{"compound": "missing oxygen atom with 2 added hydrogen atoms near the interface of SiO2 with the polar faces of Al0.25Ga0.75N", "system": "1.0 Å into the amorphous SiO2 from interface 1, the metal face, (0001), of Al0.25Ga0.75N against SiO2", "method": "HISS", "remark": "one site in one model; includes a wider rearrangement of the stack; not checked against measurements", "energy required to remove 2 H as free atoms, with the charge staying at +2 [eV]": 5.83, "E_bind (positive = bound) referenced to 2 H atoms in vacuum, EF = (E_VBM + E_CBM)/2 of Al0.25Ga0.75N [eV]": 5.83}
{"compound": "amorphous In-Zn-O with In:Zn = 5:1", "system": "O atom (bonded to 4 In; to 3 In without the defect; 2.33 Å from the defect) at an O vacancy with one H 3.7 Å away (charge -1; as H on metal; the missing O was bonded to 3 In; the metals nearest to the vacant site are In at 1.9 Å, In at 2.0 Å, In at 2.4 Å, In at 2.7 Å and Zn at 4.0 Å)", "method": "r²SCAN", "remark": "such values missed their lab check; a learned potential made the glass; the structure isn't a minimum in HSE06; it may ionize in a larger cell; metals trap two of the electrons, and in HSE06 such forms are almost never as stable as charge +1; the sign means little, as η is near 1", "C_Q(¹⁷O) [MHz]": 2.63, "quadrupolar asymmetry parameter ηQ": 0.91}
{"compound": "polar orthorhombic (Pca21) HfO2 with Sr on 6.25% of the cation sites and Ta on 12.5% of the cation sites", "system": "stress-free, one quasi-random Hf26Ta4Sr2O64 cell, uniform polarization reversal with oxygen crossing the cation planes, through Pbcm", "method": "LDA", "remark": "the same calculation in r2SCAN+rVV10 missed its lab check; real films switch at far lower fields", "intrinsic coercive field from the maximum slope of the switching path, forward [MV/cm]": 20.1, "backward intrinsic coercive field (maximum-slope estimate from the switching path) [MV/cm]": 16.8}
{"compound": "(101) facet of SiO2 in the α-cristobalite phase capped with 4.9 F per nm²", "system": "C atom (in CF2; bonded to 2 F, and to F and Si of the surface) of reacted CF2 (turned into CF3 (with F from the slab, on Si)), coverage 0.61 per nm²", "method": "HSE06 ΔSCF on r2SCAN+rVV10 geometries", "remark": "its lab check passed, but had no case like this; other products may be lower", "EB(C 1s) (adsorbate-free surface E_vac = 0, calibrated to one experimental line) [eV]": 297.84}
{"compound": "amorphous InGaZnO4 (cooled at 270 K/ps)", "system": "O atom (neighbours Ga at 1.85 Å (which has 4 O), Ga at 1.95 Å (5 O), Zn at 2.10 Å (4 O), In at 2.24 Å (5 O); 2.92 Å from the defect) at an O vacancy (charge +2; the missing O was bonded to 2 In and 1 Ga; nearest metals In at 2.6 Å, In at 2.6 Å, Zn at 2.8 Å, In at 2.9 Å and Ga at 3.1 Å), 1 eV broadening, energy scale calibrated to ZnO's measured peak", "method": "r2SCAN with a full core hole", "remark": "not checked against measurements; a learned potential made the glass", "σ_peak (O K-edge absorption, 1st of 3 peaks) [Mb]": 1.53, "O K-edge XAS peak cross-section (peak 2 of 3) [Mb]": 0.59, "oxygen K-edge X-ray absorption cross section at peak 3 of 3 [Mb]": 0.48}
{"compound": "SiHI2 adsorbed on Si-terminated tetragonal WSi2(112) precovered with 12.9 O per nm²", "system": "1.24 nm² cell", "method": "RPBE//rev-vdW-DF2", "remark": "the same calculation in rev-vdW-DF2 missed its lab check on clean surfaces; the surface itself rearranges; may include a further rebuilding of the surface", "energy of formation from HI(g), SiH4(g) and H2(g) [eV]": -0.77}
{"compound": "interstitial hydrogen in amorphous indium germanium oxide (In:Ge = 5:1)", "system": "155-atom sample no. 4", "method": "r²SCAN", "remark": "a learned potential made the glass; not checked against measurements; the RPA puts such levels lower in energy", "energy below the CB edge at which the formation energies of the most stable +1 site and the most stable -1 site cross (hydride only for charge -1) [eV]": -1.25}
{"compound": "Si–O bond cleavage by H2O in the titanium silicate cluster Si(OH)3-OTi(OH)3 in aqueous solution", "system": "3 further explicit waters, in pure water, associative path", "method": "ωB97M-V/C-PCM//B3LYP-D4", "remark": "this method missed its lab check; includes the metal's uptake of water; the metal may hold too few waters; forms with a further bridge, which can be much lower, were left out", "Gibbs energy change ΔG for forming the prereaction complex from the separated reactants at 25 °C [kJ/mol]": -16.3, "relative Gibbs energy of TS1 (Si-O bond forming and H transfer, 25 °C, separated reactants taken as zero) [kJ/mol]": 44.1, "ΔG(INT) vs. separated reactants (adduct, 25 °C) [kJ/mol]": 36.6, "Gibbs free energy of TS2 (Si–O bond cleavage) relative to the separated reactants at 25 °C [kJ/mol]": 54.0, "relative free energy of the product complex (PC) at 25 °C, with the sum of the isolated reactants set to zero [kJ/mol]": 16.1}